Calculated properties

| Compound | Symmetry | Case | Theory | Result |
|---|---|---|---|---|
| FeNi7 | #225 | constrained to the FePd7 lattice | DFT-PBEsol | lowest optical phonon at the zone centre (negative if imaginary) 64.62 cm⁻¹ |
| AgCuLa2 | #123 | - | DFT-PBEsol | density of states within about 0.2 eV of the Fermi level 0.968 states/eV per atom; mean Fermi velocity 3.797 10⁵ m/s; shear modulus (Hill average) 17.68 GPa; Young's modulus (Hill average) 48.15 GPa; elastic constant C11 82.12 GPa; elastic constant C12 51.52 GPa |